{"compound": "a single Rh adatom on bare MgO(100)", "method": "transition-state theory on r²SCAN+rVV10", "remark": "this method missed its lab check on barriers", "jump rate per path along the easiest diffusion direction at 25 °C [s⁻¹]": 3.6e+09, "jump rate per path along the easiest diffusion direction at 100 °C [s⁻¹]": 1.1e+10, "jump rate per path along the easiest diffusion direction at 250 °C [s⁻¹]": 3.7e+10}
{"compound": "3C-SiC (F-43m) with P on 1.56% of the Si sites (7.6×10²⁰ cm⁻³)", "system": "periodic array of neutral dopants, at the undoped r2SCAN lattice, no spin-orbit coupling", "method": "LAK on r²SCAN geometries", "remark": "not checked against measurements", "Fermi level relative to the conduction band minimum [eV]": 0.404}
{"compound": "amorphous InGaZnO_x (In/Ga/Zn molar ratio 1/2/1)", "system": "Ga atom (neighbours O at 1.80, 1.85 and 1.86 Å; nearest metal Zn at 2.81 Å; 1.59 Å from the defect) with the most spin in its sphere at an O vacancy holding one H (charge 0; as H on metal; the missing O was bonded to 2 Ga and 1 Zn; nearest metals Ga at 1.6 Å, Zn at 2.1 Å, Ga at 2.3 Å, Ga at 3.1 Å and Zn at 3.1 Å)", "method": "HSE06 on r²SCAN geometries", "remark": "a learned potential made the glass; this form is never the stable one in HSE06", "local s spin magnetization inside the PAW sphere [electrons]": 0.080, "p component of the local spin magnetization in the PAW sphere [electrons]": 0.112, "d-projected spin population within the atomic PAW sphere [electrons]": 0.013}
{"compound": "ZnO (P63mc) with H on 6.25% of the O sites (2.6×10²¹ cm⁻³)", "system": "periodic array of neutral dopants, at the undoped r2SCAN lattice, site symmetry 3m, no spin-orbit coupling", "method": "LAK on r²SCAN geometries", "remark": "the same calculation in HSE06 missed its lab check; another form is close in energy, and other methods may prefer it", "Burstein–Moss shift of the undoped host at the same electron concentration in the rigid-band approximation [eV]": 1.965, "optical effective mass of the undoped host in the rigid-band approximation at the same electron concentration [m_0]": 0.579, "unscreened plasma energy Ep for an equal density of conduction electrons in the frozen band structure of the undoped crystal [eV]": 2.51}
{"compound": "gas-phase reaction MoCp(allyl)(CO)2 → MoCp(allyl)(CO) + CO", "method": "a collision-limit estimate on ωB97M-V//PBE0-D3(BJ)", "remark": "not checked against measurements; a ground state's spin is unsure", "maximum possible log10 k∞ at 200 °C, k∞ in s⁻¹": -2.1, "maximum possible log10 k∞ at 300 °C, k∞ in s⁻¹": 1.5, "maximum possible log10 k∞ at 400 °C, k∞ in s⁻¹": 4.0}
{"compound": "the gas-phase dissociation InEt3 → InEt2 + C2H5", "method": "B2GP-PLYP-D3(BJ)//ωB97X-D3(BJ)", "remark": "not checked against measurements", "dissociation energy at 0 K [eV]": 2.39}
{"compound": "InGaZnO4 in a low-density amorphous state at 4.75 g/cm³", "system": "In atom (bonded to 5 O; 2.80 Å from the defect) at interstitial H (charge +1; as a hydroxyl; nearest metals Ga at 2.6 Å, In at 2.8 Å, Ga at 2.9 Å, Zn at 3.0 Å and Zn at 3.4 Å)", "method": "r2SCAN", "remark": "not checked against measurements; a learned potential made the glass; without the cell's charged background, about 0.2 eV higher per unit of positive charge; with the core hole its sign may differ", "ΔEB(In 1s, initial state) with respect to the pristine-film In average [eV]": 0.01, "ΔEB(In 1s, initial state) with respect to the same site in the defect-free cell [eV]": 0.40}
{"compound": "bare α-Al2O3(0001)", "system": "C atom (in C3H8N; bonded to 2 H, N and C) of the adsorbed product of the step Hf(NEtMe)4 → Hf(NEtMe)3* + NEtMe*, coverage 0.73 per nm²", "method": "HSE06 ΔSCF on r²SCAN+rVV10 geometries", "remark": "not checked against measurements; the product may have lower forms", "XPS chemical shift of C 1s vs. C bonded to 2 H, N and C in Hf(NEtMe)4(g) [eV]": -1.33}
{"compound": "ruthenium (Ru)", "space_group": "P6_3/mmc", "system": "substitutional silicon impurity", "method": "RPBE on r²SCAN geometries", "remark": "not checked against measurements", "solution energy of Si relative to bulk Si [eV]": -0.50}
{"compound": "one Hf atom on a free-standing octahedral (1T) PtSe2 monolayer missing one Se atom from the upper face and a nearest Se atom from the lower face", "method": "RPBE on r²SCAN+rVV10 geometries", "remark": "not checked against measurements; a lower state that displaces an atom of the sheet isn't counted", "out-of-plane migration barrier through the layer, starting at the deepest site [eV]": 1.41}
{"compound": "adsorbed OH on Co/Si-terminated CoSi2(110)", "method": "rev-vdW-DF2", "remark": "this method missed its lab check", "reaction energy of formation from gaseous H2O and gaseous H2 [eV]": -1.02}
{"compound": "a-In-Ga-O (cation ratio In:Ga = 3:1)", "system": "In atom (bonded to 5 O at 2.07 to 2.18 Å), defect-free, melt-quenched sample 3", "method": "r²SCAN with semicore states", "remark": "such values missed their lab check, which had only other elements; a learned potential made the glass", "¹¹⁵In quadrupolar coupling constant C_Q [MHz]": -228}
{"compound": "the aqueous cleavage of the Si-Si bond of Si(SiH3)F2-SiH3 (a cluster model of silicon) by HF", "system": "4 further explicit waters, etchant at 1 mol/L, associative path", "method": "DLPNO-CCSD(T)/CBS//B3LYP-D4 plus ωB97M-V/SMD solvation", "remark": "this method missed its lab check; the change with temperature is unreliable", "log₁₀(k_TST/s⁻¹) per bond (80 °C, [etchant] = 1 M)": 0.0}
{"compound": "neutral Mg atom interacting with a neutral Y atom in vacuum", "system": "lowest electronic state located, positive if the negative end points away from Y", "method": "scalar-relativistic r²SCAN", "electric dipole moment μ(r = 1.8 Å) [D]": 2.73, "electric dipole moment μ(r = 2 Å) [D]": 2.20, "electric dipole moment μ(r = 2.2 Å) [D]": 1.63, "electric dipole moment μ(r = 2.4 Å) [D]": 1.24, "electric dipole moment μ(r = 2.6 Å) [D]": 1.38, "electric dipole moment μ(r = 2.8 Å) [D]": 1.50}
{"compound": "(CH3)3CN* → CH3C(CH2)(CH3)N* + H* on Mo(111)", "method": "rev-vdW-DF2", "remark": "this method missed its lab check", "activation energy from the adsorbed reactant [eV]": 0.64}
{"compound": "C2H2_ad → 2 CH_ad on Ni(111)", "method": "optB88-vdW//rev-vdW-DF2", "remark": "not checked against measurements", "energy change of the surface reaction, each species adsorbed on its own [eV]": 0.28}